DFT results

We ran SG4 on In substituting for Sn (next to 1 Bi and 5 Sb) in Sn5BiSb4 in Fmmm (1 in 15) (remark: doubtful: it includes the strain energy of another functional's geometry) and found that its energy of substitution is 0.11 eV. When NiPdTe (010) in Pnma, No. 62 (5.6 Å thick) is calculated with DFT-HSE06, the calculated E_gap is 0.00 eV. We ran DFT (LDA) on GaCdCuS3 in Cm, No. 8 (remark: doubtful: it includes the strain energy of another functional's geometry) and found that its heat of formation is -0.63 eV/atom. We ran MACE-MPA-0 (machine-learned potential) on substitutional Ni on the Fe site (Ni_{Fe}) in Ir6FeRu in P4/mmm, No. 123 (substitution level 1/4) and found that its energy of substitution is 0.27 eV. We ran HISS on fcc Fe in Fm-3m and found that its density of states N(E) averaged over approximately E_F ± 0.4 eV is 0.530 states/eV per atom, its spin polarization near the Fermi level is -52.76 % and its largest atomic spin magnetic moment is 3.169 μB. Experimentally, Fe (Fm-3m) has an ordered moment of 0.7 μB (γ, for Fe, neutron diffraction). We ran DFT-PBEsol on beryllium dihydride (110) in I-42d, No. 122 (5.6 Å thick) and found that its calculated E_gap is 3.55 eV. We ran MACE-MPA-0 (machine-learned potential) on Co6Nb5Ta2 (10-11) in R-3m, No. 166 (4.2 Å thick) and found that its E_surf is 2.69 J/m2. When RhTiAs (110) in F-43m, No. 216 (4.1 Å thick) is calculated with DFT-PBEsol, the electron affinity is 3.97 eV. We ran DFT-r2SCAN on the (100) surface of Sr2Cu2ZnO2S2 in I4/mmm (4.0 Å film) and found that its electron affinity is 1.65 eV. When Zn2NiCo11Ru2 in I4/mmm, No. 139 is calculated with DFT-r2SCAN, the density of states N(E) averaged over approximately E_F ± 0.4 eV is 0.865 states/eV per atom, the spin polarization near the Fermi level is -48.66 % and the largest atomic spin magnetic moment is 1.892 μB. When a neutral Na vacancy defect (Vac_{Na}) in Be4NaAs3 in R-3m, No. 166 (32-atom host supercell, chemical potentials taken from the elemental phases) is calculated with DFT (LDA) (remark: doubtful: it includes the strain energy of another functional's geometry), the defect formation enthalpy ΔH_f is 1.83 eV. We ran DFT-HSE06 on the (001) surface of NbNiB2 in Pnma (12.2 Å film) and found that its electron work function is 4.64 eV. We ran r²SCAN+rVV10 on a neutral Te-on-Pb antisite (site 1 of 5) in Pb5CdSe3Te3 in Pmm2 (24-atom cell, from the pure elements) and found that its defect formation enthalpy ΔH_f is 2.36 eV. When substitutional Ta on the Ge site (Ta_{Ge}) in chalcopyrite cadmium germanium diphosphide (substitution level 1/8) is calculated with DFT-PBEsol, the energy of substitution is 0.66 eV. We ran DFT-PBEsol on Si substituting for N (site 3 of 6) in ScAlN2 in Pm (1 in 12) and found that its calculated E_LUMO − E_HOMO is 0.000 eV. We ran r²SCAN-L on a neutral Cl vacancy defect (Vac_{Cl}) (1-fold site) in osmium(IV) chloride in Cmmm, No. 65 (Os-rich case, periodic cell with 30 atoms) (remark: doubtful: it includes the strain energy of another functional's geometry) and found that its defect formation enthalpy ΔH_f is 1.40 eV. When CdCu2SiS4 in I-42m, No. 121 is calculated with HISS, the calculated E_gap is 2.88 eV. In the lab, CdCu2SiS4 (wurtz-stannite, Pmn21) shows a band gap of 2.45 eV (300 K, indirect). When substitutional Ca on the Sr site (Ca_{Sr}) in ZrSrPI in R3m, No. 160 (substitution level 1/7) is calculated with DFT-r2SCAN, the energy of substitution is 0.01 eV. When a neutral Si vacancy defect (Vac_{Si}) in Mg2SiTe4 in I-42m, No. 121 (56-atom host supercell, chemical potentials taken from the elemental phases) is calculated with DFT-HSE06 (remark: doubtful: it includes the strain energy of another functional's geometry), the defect formation enthalpy ΔH_f is 3.28 eV. When the neutral N self-interstitial (N_{i}) in Hf5ScN5 in P-1, No. 2 (33-atom host supercell) is calculated with DFT-PBEsol, the density of states N(E) averaged over approximately E_F ± 0.4 eV is 0.295 states/eV per atom. When a (101) surface slab of ZnPtTi4 (≈9 Å thick, Ti → Hf substitution at the outermost Ti sites) is calculated with DFT-PBEsol, the mean nearest-neighbour (NN) spacing is 2.694 Å, the height difference Δz between the highest and lowest atoms is 7.902 Å and the nearest-neighbour separation between a substitutional atom and the host film is 2.683 Å. When NiRhP in P4/nmm, No. 129 is calculated with HISS, the density of states N(E) averaged over approximately E_F ± 0.2 eV is 0.082 states/eV per atom. When substitutional Li on the Zn site (Li_{Zn}) in Sn2Zn2P3Sb in C2, No. 5 (12.5% Li doping) is calculated with DFT-PBEsol, the calculated largest energy gap near the Fermi level is 0.322 eV and the calculated E_LUMO − E_HOMO is 0.000 eV. We ran DFT-HSE06 on Ca2Pt2GaSn3 in Cm (remark: doubtful: it includes the strain energy of another functional's geometry) and found that its heat of formation is -0.82 eV/atom.